Simulation summary

- isolated Co adatom at the A-type step (square microfacet) of Ru(0001): GGA-PBEsol nearest-neighbor Ru distance at the step foot 2.38 Å, AIM atomic charge at the step's foot 0.12 e, absolute value of the Hirshfeld magnetic moment at the step's foot 1.59 μ_B